DFT results

| Compound | Space group | Functional | Formation energy per atom [eV atom⁻¹] | observed |
|---|---|---|---|---|
| Ba(IO3)2·H2O | C2/c | r²SCAN+rVV10, corrected for spin-orbit coupling | -1.16 | formation enthalpy -316 kcal/mol for Ba(IO3)2(H2O), or -1.142 eV/atom (298 K) |
| antifluorite potassium oxide | - | revPBE+D3 | -1.13 | formation enthalpy -363 kJ/mol, or -1.25 eV/atom (cubic) |
| tetragonal thallium indium ditelluride | - | vdW-DF-cx | -0.34 | - |
| vacancy-ordered double perovskite Cs2SnBr6 | Fm-3m | SCAN | -1.41 | - |